Crystal & Symmetry & System & Theory & Remark & Result \\
\hline
Ni$_3$VSe$_4$ & #215 & substitutional tantalum on the vanadium site, 1 in 4 & r2SCAN-L & doubtful: it includes the strain energy of another functional's geometry & substitution energy 0.21 eV \\
CaZn4Ge3 & P4/mmm & neutral Ca vacancy, 32-atom cell & LDA & - & density of states within about 0.4 eV of the Fermi level 0.220 states/eV per atom \\
Zn$_4$AgBa$_2$Ge$_3$ & #115 & substitutional indium on the silver site, 1 in 4 & r²SCAN & - & substitution energy -0.36 eV \\
Ba8Rh3Ag & R-3m & neutral Ba interstitial, 24-atom cell & rev-vdW-DF2 & - & density of states within about 0.4 eV of the Fermi level 0.702 states/eV per atom \\
IrZr$_6$Sb$_2$ & #157 & neutral missing antimony atom, 27-atom cell & HSE06 & - & density of states within about 0.4 eV of the Fermi level 0.678 states/eV per atom \\
In6GaN7 & R-3 & O substituting for N (next to 6 In), 7.14% O & r²SCAN & - & lattice constant a 8.653 Å; lattice constant c 8.007 Å; mean distance from the doped site to its 6 nearest neighbours 2.370 Å; change in volume per atom 1.541 % \\
CrW$_3$ (110) & #225 & 4.4 Å film & vdW-DF-cx & - & work function 4.44 eV \\
MnBiS2Br & C2/m & Cd substituting for Mn (next to 4 Br and 2 S), 1 in 6 & LDA & not the ground state & net spin moment of the cell 25 μB; largest spin moment on one atom 4.266 μB \\
Mo$_3$W$_3$TaN$_7$ & #8 & substitutional niobium on the molybdenum site (site 1 of 3), 1 in 9 & optPBE-vdW & - & density of states within about 0.4 eV of the Fermi level 0.479 states/eV per atom \\
Ni$_3$Pt$_{13}$ & #38 & neutral missing nickel atom (next to 1 Ni and 11 Pt), 32-atom cell, Ni-rich & PBEsol & - & defect formation energy 1.25 eV \\
ordered Sn$_{0.0625}$Ge$_{0.9375}$ & #38 & neutral missing germanium atom (site 4 of 11), 32-atom cell & GFN1-xTB (tight binding) & - & computed gap between filled and empty levels 0.000 eV \\
A15 PtMo$_3$ & - & - & EAM (force field) & - & longitudinal speed of sound in a polycrystal 5.667 km/s; transverse speed of sound in a polycrystal 2.912 km/s; elastic Debye temperature 385.0 K \\